| compound | symmetry | case | functional | remark | result |
|---|---|---|---|---|---|
| AgLaSe | No. 129 | - | DFT (r2SCAN) | - | crystal density 6.266 g/cc; ⟨d_NN⟩ 3.031 Å; unit-cell edge length a 5.010 Å; c lattice constant 6.878 Å; average Ag-site bond length (10 nearest neighbors) 3.435 Å |
| NiNb2S4Se2 | C2/m | +3.6% shear strain between [001] and [010] | PBEsol+DMFT | - | largest lasting magnetic moment of any d shell in the paramagnetic regime 0.081 μ_B; largest instantaneous d-shell magnetic moment 1.655 μ_B; m*/m_band 1.088 |
| Ta7Pd6 | R-3m | - | DFT (LDA) | - | density of states N(E) averaged over approximately E_F ± 0.4 eV 0.902 states/eV per atom |
| Al2GaPdIr2Hf3 | No. 38 | - | MS-PBEl | doubtful: the k-mesh, or the interpolation on it, may be too coarse | refractive index at 589 nm 3.637 |